First-principles data

crystal & case & functional & remark & result \\
\hline
amorphous Ga-Zn oxide (Ga:Zn = 1:1) & Ga atom (bonded to 5 O at 1.90 to 1.99 Å), defect-free, quenched sample 4 & LAK on r2SCAN geometries & such values missed their lab check; a learned potential made the glass & gallium-71 quadrupolar coupling C_Q 15.5 MHz \\
amorphous 2:1:3 indium-gallium-zinc oxide & Ga atom (bonded to 4 O; to 5 O without the defect; 2.32 Å from the defect) at an O vacancy (charge 0; the missing O was bonded to 1 In, 1 Ga and 2 Zn; nearest metals Zn at 1.6 Å, Zn at 1.6 Å, In at 2.0 Å, Ga at 2.3 Å and Zn at 3.3 Å) & HSE06 on r2SCAN geometries & such values missed their lab check; a learned potential made the glass & gallium-71 quadrupolar coupling C_Q -24.4 MHz \\
amorphous indium-gallium oxide (1:5 In:Ga) & Ga atom (bonded to 4 O; 2.67 Å from the defect) at interstitial H (charge -1; as H on metal; nearest metals Ga at 1.6 Å, Ga at 1.7 Å, Ga at 2.7 Å, Ga at 3.1 Å and Ga at 3.1 Å) & HSE06 on r2SCAN geometries & such values missed their lab check; a learned potential made the glass; usually not the lowest form at this charge & gallium-71 quadrupolar coupling C_Q 18.2 MHz \\
amorphous 2:3:1 indium-gallium-zinc oxide & Ga atom (bonded to 4 O; to 5 O without the defect; 2.37 Å from the defect) at an O vacancy (charge +2; the missing O was bonded to 2 In and 2 Ga; nearest metals Ga at 2.1 Å, In at 2.3 Å, Ga at 2.4 Å, In at 2.7 Å and Ga at 3.3 Å) & r²SCAN & such values missed their lab check; a learned potential made the glass & gallium-71 quadrupolar coupling C_Q -20.0 MHz; asymmetry parameter of the nuclear quadrupole interaction 0.04 \\
amorphous gallium-zinc oxide (2:1 Ga:Zn) & Ga atom (bonded to 5 O at 1.85 to 2.01 Å), pristine, quenched model 6 & r2SCAN with semicore states & such values missed their lab check; a learned potential made the glass & gallium-71 quadrupolar coupling C_Q -10.2 MHz \\
amorphous indium-gallium oxide (1:2 In:Ga) & Ga atom (bonded to 5 O; 3.64 Å from the defect) at an O vacancy (charge +2; the missing O was bonded to 1 In and 2 Ga; nearest metals Ga at 2.4 Å, In at 2.5 Å, Ga at 2.5 Å, In at 3.1 Å and Ga at 3.6 Å) & HSE06 on r2SCAN geometries & such values missed their lab check; a learned potential made the glass; includes a lasting rearrangement of the glass & gallium-71 quadrupolar coupling C_Q 15.8 MHz \\
amorphous-phase InGaZnO4 & Ga atom (bonded to 5 O; 3.44 Å from the defect) at an O vacancy holding one H (charge -1; as H on metal; the missing O was bonded to 1 In, 2 Ga and 1 Zn; nearest metals Ga at 1.5 Å, Zn at 1.7 Å, In at 2.4 Å, Ga at 2.5 Å and Ga at 2.9 Å) & r²SCAN & such values missed their lab check; a learned potential made the glass; it may ionize in a larger cell; metals trap two of the electrons, and in HSE06 such forms are almost never as stable as charge +1; the sign means little, as η is near 1 & gallium-71 quadrupolar coupling C_Q -14.7 MHz; asymmetry parameter of the nuclear quadrupole interaction 0.93 \\
amorphous gallium-zinc oxide (5:1 Ga:Zn) & Ga atom (neighbours O at 1.81, 1.82 and 1.84 Å; H at 1.59 Å; nearest metal Ga at 3.04 Å; 1.59 Å from the defect) at an O vacancy holding two H (charge 0; as two H on metals; the missing O was bonded to 3 Ga; nearest metals Ga at 1.7 Å, Ga at 1.9 Å, Ga at 2.0 Å, Ga at 3.2 Å and Zn at 3.2 Å) & r²SCAN & such values missed their lab check; a learned potential made the glass; includes a lasting rearrangement of the glass & gallium-71 quadrupolar coupling C_Q 13.0 MHz; asymmetry parameter of the nuclear quadrupole interaction 0.79 \\
amorphous Ga-Zn oxide (Ga:Zn = 1:2) & Ga atom (bonded to 4 O; 3.31 Å from the defect) at an O vacancy (charge +2; the missing O was bonded to 3 Zn; nearest metals Zn at 2.1 Å, Zn at 2.7 Å, Zn at 2.7 Å, Ga at 3.2 Å and Zn at 3.3 Å) & LAK on r2SCAN geometries & such values missed their lab check; a learned potential made the glass; includes a lasting rearrangement of the glass & gallium-71 quadrupolar coupling C_Q 19.8 MHz \\
amorphous 1:4:1 indium-gallium-zinc oxide & Ga atom (bonded to 4 O; 2.21 Å from the defect) at an O vacancy (charge 0; the missing O was bonded to 3 Ga; nearest metals Ga at 2.2 Å, Ga at 2.3 Å, Ga at 2.3 Å, Zn at 2.8 Å and Ga at 3.1 Å) & LAK on r2SCAN geometries & such values missed their lab check; a learned potential made the glass; includes a lasting rearrangement of the glass & gallium-71 quadrupolar coupling C_Q 24.8 MHz \\
amorphous In-Ga-Zn oxide (In:Ga:Zn = 1:2:1) & Ga atom (bonded to 4 O; 3.69 Å from the defect) at an O vacancy (charge +2; the missing O was bonded to 1 In and 3 Ga; nearest metals In at 2.0 Å, Ga at 2.3 Å, Ga at 2.3 Å, Ga at 2.6 Å and Ga at 3.4 Å) & HSE06 on r2SCAN geometries & such values missed their lab check; a learned potential made the glass; includes a lasting rearrangement of the glass & gallium-71 quadrupolar coupling C_Q 13.2 MHz \\
amorphous indium-gallium oxide (2:1 In:Ga) & Ga atom (bonded to 5 O at 1.88 to 2.11 Å), pristine, quenched model 6 & r2SCAN with semicore states & such values missed their lab check; a learned potential made the glass & gallium-71 quadrupolar coupling C_Q -20.7 MHz \\